Q: What does r2SCAN give for an O atom (bonded to 1 Ga and 2 Zn; 2.37 Å from the defect) at an O vacancy holding one H (charge +1; as H on metal; the missing O was bonded to 2 Ga and 2 Zn; nearest metals Ga at 1.7 Å, Ga at 2.2 Å, Zn at 2.5 Å, Zn at 2.5 Å and Zn at 2.9 Å) in amorphous Ga-Zn oxide (Ga:Zn = 2:1) (remark: not checked against measurements; a learned potential made the glass; without the cell's charged background, about 0.2 eV higher per unit of positive charge; with the core hole its sign may differ)?
A: The O 1s binding energy shift in the initial-state approximation, relative to the O mean in the pristine film is -0.11 eV and the O 1s binding energy shift without final-state effects, relative to the same atom in the absence of the defect is 0.52 eV.

Task: estimate the HSE06 band edges on the r2SCAN+rVV10 line-up result for a RuAl(110)/FE-Hf<sub>0.5</sub>Zr<sub>0.5</sub>O<sub>2</sub>(001) (Pca2_1)/RuAl(110) junction at zero bias (short circuit) (t<sub>FE</sub> = 10 cation layers, ordered alloy, RuAl (CsCl type) strained to match the FE, single domain, abrupt electrode/FE interfaces, P = 0 for cubic fluorite) (remark: this method missed its lab check).
Answer: electron barrier Φ<sub>e</sub> at the interface with negative bound polarization charge 2.07 eV, Φ<sub>n</sub> (P pointing toward the interface) 2.11 eV, hole barrier height for polarization directed away from the interface 3.70 eV and Φ<sub>p</sub> (P pointing toward the interface) 3.66 eV

Task: estimate the r2SCAN result for an O atom (bonded to 1 In and 2 Ga; 3.72 Å from the defect) at an O vacancy (charge 0; the missing O was bonded to 1 In and 3 Ga; nearest metals Ga at 1.5 Å, Ga at 2.0 Å, Ga at 2.4 Å, In at 2.5 Å and Ga at 3.2 Å) in amorphous In-Ga-Zn oxide (In:Ga:Zn = 1:4:1) (remark: not checked against measurements; a learned potential made the glass; with the core hole its sign may differ).
Answer: O 1s binding energy shift in the initial-state approximation, relative to the O mean in the pristine film -0.41 eV and O 1s binding energy shift without final-state effects, relative to the same atom in the absence of the defect 0.14 eV

Task: estimate the r2SCAN result for cubic yttrium sesquioxide (No. 206) (bixbyite, sheared along [100] on (011) planes, other stresses held at zero).
Answer: interatomic distance of the most elongated Y-O neighbor pair at 17.5% applied shear strain 2.550 Å, interatomic distance of the most elongated Y-O neighbor pair at 21% applied shear strain 2.640 Å, interatomic distance of the most elongated Y-O neighbor pair at 22.8% applied shear strain 2.747 Å and interatomic distance of the most elongated Y-O neighbor pair at 24.5% applied shear strain 2.866 Å

Task: estimate the r2SCAN+rVV10 result for the band of the wag of OH2 bonded to Mg (mixed with the rock of OH2 bonded to Mg; skeletal bend at Si bonded to four O; one mode per cell) at the reacting site before the step Mg-O-H* + HfCl4 → Mg-O-HfCl3* + HCl (earlier: MgCp2 binds at O-H and loses Cp as CpH, then H2O replaces the grafted group's Cp with OH, releasing CpH) on α-cristobalite SiO<sub>2</sub>(101) with a single-silanol density of 4.9 nm⁻² (cell covering 1.6 square nanometres) (remark: other bonds also changed, which the equation doesn't show).
Answer: weight of the assigned motion in the band 28 %

Task: estimate the optB86b-vdW on r2SCAN geometries result for vacancy-mediated migration of Fe in tetragonal iridium(IV) oxide (No. 136) (occupying the Ir lattice site, associated with a missing Ir atom) (remark: not checked against measurements).
Answer: solute–vacancy binding energy (positive = attractive) -0.02 eV

Q: What does r2SCAN-D4//ωB97X-D3(BJ) give for the gas-phase dissociative ionization e⁻ + Ti(C5Me5)H3 → TiH3⁺ (rearranged) + C5Me5 + 2 e⁻ (remark: not checked against measurements)?
A: The thermochemical onset at 0 K is 11.12 eV.

Task: estimate the LDA + Landauer transport result for Co at the Σ7 (111) twist grain boundary of fcc Cu (Cu-site substitution, solute areal density 0.86 nm⁻²) (remark: the same calculation in r2SCAN missed its lab check on pure metals' clean boundaries; the solute hardly binds there; the solute's site lies off the boundary plane; the solute changed the boundary's structure; what a magnetic solute adds depends strongly on the functional; may not be converged).
Answer: excess specific resistance relative to the clean boundary 0.073 fΩ m², resistance–area product (RA) 0.176 fΩ m², R̄ 16.4 % and area-normalised Landauer conductance, G/A 0.9328 ×10¹⁵ S/m²

Task: estimate the transition-state theory on HSE06-D3(BJ)//r2SCAN+rVV10 result for the reaction H* + H* → H2(g) (recombinative desorption) at two top atoms that face each other across a trough (Ga-H and P-H) on GaP(110), otherwise clean (calculated in a cell of 1.25 square nanometers) (remark: r2SCAN+rVV10 missed its lab check on barriers).
Answer: log₁₀ k at 400 °C (barrier crossing, k in s⁻¹) 7.3, log₁₀ k at 550 °C (barrier crossing, k in s⁻¹) 8.4 and log₁₀ k at 700 °C (barrier crossing, k in s⁻¹) 9.1

Task: estimate the PBEsol on r2SCAN geometries result for vacancy-mediated migration of Ge in cubic gold dialuminide (No. 225) (Al-substitutional, in a pair with V_Al, rich limits at Δμ<sub>i</sub> = 0 or zero vacancy formation energy, whichever is reached first, without other compounds) (remark: the same calculation in r2SCAN missed its lab check; diffusion in real samples may be far faster).
Answer: activation energy for diffusion including vacancy formation in the gold-rich limit 1.97 eV and activation energy for diffusion including vacancy formation in the aluminum-rich limit 2.65 eV

Q: What does rev-vdW-DF2 give for Rh(CH<sub>2</sub>CHCH<sub>2</sub>)<sub>3</sub> adsorbed on the Rh(211) surface precovered with 2.2 × 10^14 CH<sub>2</sub>CHCH<sub>2</sub>/cm² (1.78 nm² of surface per periodic cell) (remark: this method missed its lab check on clean surfaces)?
A: The E<sub>ad</sub> (negative = bound) is -2.15 eV.

Q: What does ωB97X-D3(BJ) give for gaseous BMe2(CH2Ph)⁺ (doublet, cation of: (benzyl)dimethylborane)?
A: The minimum B–C distance between central atom and ligand is 1.554 Å, the longest center-to-ligand B–C distance is 1.671 Å, the smallest angle between two B–C bonds at the same B atom is 115 deg and the widest angle at boron between two B–C bonds is 125 deg.

Q: What does LDA give for Be-Ti co-doped h-BN-like AlN (8.33% Be, 8.33% Ti of cation sites), constrained to be planar (fully relaxed, single Al<sub>40</sub>Be<sub>4</sub>Ti<sub>4</sub>N<sub>48</sub> SQS) (remark: not checked against measurements)?
A: The energy relative to the wurtzite phase is 122.6 meV per formula unit.

Task: estimate the ωB97X-D3(BJ) result for the gas-phase ligand-exchange reaction RuH(O)F<sub>3</sub> + BH<sub>3</sub> → RuH<sub>2</sub>(O)F<sub>2</sub> + BH<sub>2</sub>F (remark: a species has a lower, rearranged form).
Answer: activation entropy at 298 K and 1 bar relative to the separated reactants on the singlet surface -130.0 J/(mol K) and ZPVE term in the enthalpy barrier for the singlet channel with respect to infinitely separated reactants 7.5 kJ/mol

Q: What does r2SCAN with semicore states give for an O atom (bonded to 2 In and 2 Ga at 1.84 to 2.64 Å) in amorphous indium gallium zinc oxide with an atomic ratio of In:Ga:Zn = 3:1:1 (quenched sample no. 8, free of defects) (remark: such values missed their lab check; a learned potential made the glass)?
A: The nuclear quadrupole coupling constant C_Q of ¹⁷O is 4.72 MHz.

Task: estimate the r2SCAN result for an O atom (bonded to 2 In and 1 Zn; 3.48 Å from the defect) at interstitial H (charge +1; as a hydroxyl; nearest metals Zn at 2.3 Å, Zn at 2.4 Å, In at 2.5 Å, In at 2.7 Å and Zn at 2.9 Å) in amorphous In-Zn oxide (In:Zn = 1:5) (remark: not checked against measurements; a learned potential made the glass; without the cell's charged background, about 0.2 eV higher per unit of positive charge; with the core hole its sign may differ).
Answer: O 1s binding energy shift in the initial-state approximation, relative to the O mean in the pristine film -0.45 eV and O 1s binding energy shift without final-state effects, relative to the same atom in the absence of the defect 0.01 eV

Task: estimate the transition-state theory with Eckart tunneling on ωB97M-V//ωB97X-D3(BJ) result for the exchange reaction WO2Cl2(g) + AlH(CH3)2(g) → WH(O)2Cl(g) + Al(CH3)2Cl(g) (remark: not checked against measurements; in ωB97M-V at 300 °C it's limited by collisions, so only an upper bound; overstated, as the saddle lies below the reactants).
Answer: log₁₀ reaction probability per collision (100 °C, high-pressure limit) 0.0, log₁₀ reaction probability per collision (200 °C, high-pressure limit) 0.0, log₁₀ reaction probability per collision (300 °C, high-pressure limit) 0.0 and log₁₀ reaction probability per collision (400 °C, high-pressure limit) -0.3

Q: What does HSE06 give for substitutional N on the O site complexed with the Ga vacancy in beta-gallium sesquioxide (Ga site with 4 O neighbours at a mean 1.84 Å and O site with 3 Ga neighbours at a mean 1.87 Å, magnetic moment 0 μ_B at q = +2 and 1 μ_B at q = +1) (remark: one charge is never the lowest (negative U); the same atoms are lower as another defect; it has rearranged away from the named sites)?
A: The double donor level (+1/+2) above E<sub>v</sub> is 2.63 eV and the double donor level (+1/+2) below E<sub>c</sub> is 1.58 eV.

Q: What does r2SCAN+rVV10 on rev-vdW-DF2 geometries give for an ordered monolayer of the sulfonic acid C12H26O3S (R-SO3H → RSO3* + H*, R = dodecyl, H* on a surface anion) on clean (110) facet of RuO<sub>2</sub> (5.1 molecules/nm², 2 per cell) (remark: not checked against measurements; r2SCAN+rVV10's magnetism here may be an artefact)?
A: The bare-substrate work function is 5.60 eV.

Q: What does r2SCAN+rVV10 give for C_Te + V_Te (same atomic plane) in a free-standing 2H-MoTe<sub>2</sub> ML (remark: not checked against measurements)?
A: The formation energy when neutral (from graphite and solid Te) is 5.04 eV.

Q: What does a mean-field microkinetic model on optB88-vdW//rev-vdW-DF2 (worse than guessing on published processes) give for thermal ALD of Mo2N on Mo/N-terminated β-Mo2N(001) from Mo((CH3)3CN)2(N(CH3)2)2, then H2, then NH3 (doses: 10 Pa for 2 s then 100 Pa for 10 s then 100 Pa for 10 s, with 5 s purges) (remark: this model missed its lab check; the model lacks some of a nitride's states, so a lack of growth may be false; the model has no sink for the precursor's carbon, so any that stays limits growth; saturation is unsure, as dense layers rebuild the surface; self-limited growth, off the film's composition, with solid C favoured)?
A: The net number of Mo atoms deposited per unit area per cycle at 400 °C is 0.16 atoms/nm² and the net number of N atoms deposited per unit area per cycle at 400 °C is 0.16 atoms/nm².

Q: What does HSE06-D3(BJ)//r2SCAN+rVV10 give for the reaction I* + H* → HI(g) (recombinative desorption) at facing atoms of two dimer rows (Ge-I and Ge-H) on otherwise H-covered Ge(001) with a (2×1) reconstruction (cell cross-section 2.56 nm² parallel to the surface) (remark: r2SCAN+rVV10 missed its lab check on barriers; no saddle was found)?
A: The forward activation energy is 2.85 eV.

Q: What does G0W0@ωB97X-D3(BJ)//ωB97X-D3(BJ) give for gaseous Mg(NH2)2 (name: diamidomagnesium)?
A: The binding energy of occupied level 1 counted down from the HOMO, degenerate levels counted once is 8.9 eV.

Task: estimate the r2SCAN result for B in a substitutional position at the Σ5 (310)[001] symmetric tilt grain boundary of diamond-type Si (substituting for Si 1.7 Å from the boundary plane, charge state -1, 1 solute per 0.94 nm²) (remark: not checked against measurements; no finite-size charge correction).
Answer: solute binding energy relative to a substitutional site in bulk Si, negative if bound 0.20 eV

Q: What does RPBE//rev-vdW-DF2 give for AlH(CH<sub>3</sub>)<sub>2</sub>* → Al(CH<sub>3</sub>)<sub>2</sub>* + H* on Br-precovered, Al-terminated Al<sub>3</sub>Ti(110) (8.6 Br/nm²) (1.4 nm² of surface per periodic cell) (remark: the surface itself rearranges; the layer rearranges into a lower form than its reference; an adsorbed state may be short-lived; the layer has a lower arrangement that the search missed; counts from the reactant's rearranged layer; may include a further rebuilding of the surface; a lower path, on which other bonds change too, may exist)?
A: The E<sub>a</sub> from the adsorbed reactant is 0.31 eV.

Q: What does r2SCAN+rVV10 give for the ligand transfer F* + HBr → Br* + HF, which hands Br to the added Zr atom (originally bonded to 6 F) on (100) surface of β-ZrF<sub>4</sub> with one ZrF<sub>4</sub> unit added (simulation cell with a 1.54 nm² cross-section parallel to the surface) (remark: this method missed its lab check on barriers)?
A: The activation energy from the adsorbed state is 0.36 eV, the E<sub>TS</sub> − E<sub>separated</sub> reactants is -0.16 eV and the reverse barrier height referenced to the adsorbed products is 0.19 eV.

Task: estimate the r2SCAN ΔSCF on HSE06 geometries result for a Si atom (bonded to 1 O at 1.66 Å and 3 Si at 2.32 to 2.35 Å; 4.9 Å from the defect's centre; 1.1 Å into the Si from the interface) at interstitial H (charge -1; 0.3 Å into the Si from the interface) in a stack of SiO<sub>2</sub>-covered Si(110) (remark: atoms' shifts narrowly missed their lab check; one small model of the interface; the frozen core made Si's shifts 12% too large in test molecules).
Answer: Si 2p XPS chemical shift from the mean binding energy inside the defect-free silicon 0.43 eV

Q: What does r2SCAN+rVV10 give for the ligand transfer F* + AlCl(CH3)2 → CH3* + AlFCl(CH3), which hands CH3 to a top Ga atom (originally bonded to 3 N and 3 F) on GaN(0001):F (3 F per 4 top Ga) (simulation cell with a 1.40 nm² cross-section parallel to the surface) (remark: not checked against measurements; the polar slab has an unscreened field)?
A: The E(adsorbed products) − E(separated reactants) is -4.47 eV and the ΔE (separated reactants → separated products, most stable surface structure found) is -1.00 eV.

Task: estimate the r2SCAN+rVV10 result for a surface O atom (bonded to Ga and In, and to In of the adsorbate; 0.1 Å below the adsorbate-free surface's top heavy atom) beside adsorbed InCp (with a ligand detached from its metal) on bare a-InGaZnO<sub>4</sub> (coverage = 0.86/nm2) (remark: one small patch, and a learned potential made the glass; partly dissociated, with a bond stretched by over 18%).
Answer: oxygen–gallium bond length 1.84 Å, oxygen–indium bond length 2.07 Å and distance from surface O to the bonded In atom of the adsorbate 2.21 Å

Task: estimate the RPBE result for a regular Ga-O bond near the interface of SiO2 on the polar faces of GaN (0.0 Å into the GaN from interface 1, the Ga face, (0001), of GaN against SiO2, total charge 0, reaction: Ga-O + H2O → Ga-OH + H-O) (remark: one path at one site in one model; not checked against measurements).
Answer: forward reaction barrier 0.10 eV

Task: estimate the PBEsol on r2SCAN+rVV10 geometries result for a substrate-free HfO<sub>2</sub> film with a thickness of 8 cation layers, cut parallel to the (011) plane of the polar Pca21 crystal (bulk P along [001], 1 surface oxygen per face per 37 Å² cell replaced, each by 2 chlorine atoms) (remark: not checked against measurements; includes the effect of the field from its faces' net charge; the bare film is only metastable; it may have no barrier to the lower form; only metastable).
Answer: substitution energy per O replaced with 2 Cl, relative to the clean slab, with HCl as reactant and H<sub>2</sub>O as by-product (negative if exothermic) -2.209 eV

Task: estimate the PBEsol result for a stepped V(110) surface with a single Bi adatom at a close-packed step (remark: the same calculation in r2SCAN+rVV10 missed its lab check on barriers; the adatom is metastable, as it's lower once it enters or rearranges the surface).
Answer: upper-terrace diffusion barrier (hopping) 0.081 eV, hopping activation energy along the base of the step 0.356 eV, activation energy for hopping down over the step edge, starting at the upper edge 1.013 eV, additional step-edge barrier for hopping down, taken as descent saddle energy minus terrace saddle energy 0.938 eV and excess energy of the exchange-descent transition state over the terrace-diffusion transition state 0.324 eV